PBEsol+DMFT run on Ta2NbMoCo8 (space group P3m1) finished: largest lasting moment of a d shell in the paramagnet = 0.324 μB, largest instantaneous moment of a d shell = 1.789 μB
SevenNet-0 (machine-learned potential) run on Mo3Sb (space group Pm-3n, No. 223) finished: volume = 16.7 Å³/atom